formula	space group	case	functional	result	experiment
SmNiC$_2$	#38	-	r2SCAN	calculated density 7.59 g/cm³; energy above the lowest-energy combination of other phases -71 meV/atom; density of states at the Fermi level 0.34 per eV per atom	-
WTeSe	#164	-	HSE06	computed direct band gap 1.70 eV	-
Ba$_4$PtTe	#166	-	isotropic Eliashberg theory in r2SCAN	superconducting critical temperature T$_c$ (isotropic Migdal–Eliashberg, r2SCAN) 0.0 K	-
BaSrScGaO₅	Cc, #9	-	r2SCAN	G-modulus 59 GPa; modulus of elasticity 151 GPa	-
D019 Co$_3$Pt	-	-	r2SCAN	maximum local magnetic moment 2.04 μB; volume magnetization μ$_{0M}$ 1.47 T; absolute value of the spin polarization at E$_F$ 43 %; ferromagnetic stabilization energy relative to the lowest competing magnetic order 98 meV per magnetic atom	saturation magnetisation 1.382 T (hexagonal)
NaLi$_3$Mg$_2$Cd$_2$Bi$_4$	#111	-	r2SCAN+rVV10 with the gap of HSE06, with independent particles	extinction coefficient k of the film at 365 nm 2.44; Re(ñ) of the film at 365 nm 3.85	-
YTiO$_3$	#2	-	r2SCAN+U	G-modulus 71 GPa; modulus of elasticity 183 GPa	-
ZnAlPSe	#160	temperature: 300	Boltzmann equation in PET-MAD, on a structure that the potential relaxed and DFT didn't	MLIP-BTE ⟨κ$_{lat}$⟩ at 300 K 18.01 W/(m·K); MLIP-BTE lattice thermal conductivity κ$_L$ in the best-conducting direction at 300 K 21.85 W/(m·K); smallest eigenvalue of κ$_{lat}$ (ML potential, phonon BTE, T = 300 K) 10.35 W/(m·K); ratio of κ$_L$ along the most conductive direction to that along the least conductive at 300 K (Boltzmann transport, ML interatomic potential) 2.11; Tr(κ$_L$)/3 of the isotope-pure crystal at 300 K from the phonon Boltzmann equation with an ML interatomic potential 18.67 W/(m·K); phonon ⟨Γ/ω⟩ at 300 K (MLIP, BTE) 0.62 %	-
LaCd$_2$	#191	-	r2SCAN	calculated density 7.53 g/cm³; energy above the lowest-energy combination of other phases -41 meV/atom; crystal binding energy relative to isolated atoms 2.44 eV/atom; density of states at the Fermi level 0.69 per eV per atom	-
LaY2Mg	R-3m	spin-orbit: if heavy	isotropic Eliashberg theory in r2SCAN	superconducting critical temperature T$_c$ from the isotropic Eliashberg equations 2.3 K	-
Au$_4$CdP$_{12}$	#14	-	r2SCAN	magnetization M 0.00 μB/atom	-
KBaP	Pnma	-	r2SCAN+rVV10	G-modulus 13 GPa; modulus of elasticity 34 GPa	-
Na$_{12}$Sr$_4$Cd$_4$GeTe$_{12}$	#197	-	r2SCAN	G-modulus 9 GPa; modulus of elasticity 23 GPa	-
Rb9In5As8	Ccce	-	r2SCAN+rVV10	calculated density 4.38 g/cm³; energy above the lowest-energy combination of other phases 23 meV/atom; crystal binding energy relative to isolated atoms 2.62 eV/atom	-
VWO$_4$	#14	-	r2SCAN+U	formation energy from the elements -2.31 eV/atom	-
Mg$_3$GeN	#221	-	r2SCAN	principal plasma energy ratio ħω_p,mid/ħω_p,max 1; flat-surface absorptance averaged over the solar spectrum 49 %; visible light transmittance of a film 10 nm thick 77 %; −ε′/ε″ (800 nm) 1.52; R(800 nm) 70 %; reflectivity difference ΔR between polarisations at λ = 800 nm 0 points	-